{"compound": "O substitution for N at the (10-12) TB in WC-type TaN", "system": "substituting on the most compressed N site, one solute atom per 0.69 nm²", "method": "r²SCAN", "remark": "not checked against measurements", "E_seg vs. substitutional solute in bulk TaN (E_seg < 0: segregation favored) [eV]": -0.94}